DFT results

r²SCAN gives NbAuAl<sub>2</sub> [P4/mmm] (+2% biaxial strain in the (100) plane) a c-axis lattice parameter of 3.832 angstrom, a D<sub>calc</sub> of 8.684 g/cm³, an average nearest-neighbour interatomic distance of 2.793 angstrom, a shortest Al–neighbor distance in the first coordination shell of 2.793 angstrom, a longest Al bond length in the first coordination shell of 2.930 angstrom and a strain along the (100) plane normal of -1.836 %.
r²SCAN predicts that Ru<sub>2</sub>CoAl<sub>4</sub> [R-3m] (-2% uniaxial strain along [11-20]) has a c-axis lattice parameter of 20.03 angstrom, a D<sub>calc</sub> of 6.246 g/cm³, an average nearest-neighbour interatomic distance of 2.499 angstrom, a shortest Co–neighbor distance in the first coordination shell of 2.515 angstrom, a longest Co bond length in the first coordination shell of 2.565 angstrom and a mean transverse strain ε<sub>trans</sub> of 0.650 %.